Computed values

- SbAsO2F2 in P1: HSE06+D3(BJ) (remark: doubtful: it includes the strain energy of another functional's geometry) formation energy referenced to the P21 phases of AsOF and SbOF -4.734 meV/atom